First-principles data

formula, case, method, remark, S–T gap E_singlet − E_triplet (without ZPVE) [eV]
gaseous Sn(SH)⁻, "triplet, anion of: (sulfanyl)tin", ωB97M-V//ωB97X-D3(BJ), "the singlet is spin-contaminated, so the true gap is probably about twice this", 0.15
gaseous NbFCl⁺, "triplet, cation of: chlorofluoroniobium", r2SCAN-D4//ωB97X-D3(BJ), "the singlet is spin-contaminated, so the true gap is probably about twice this", 0.18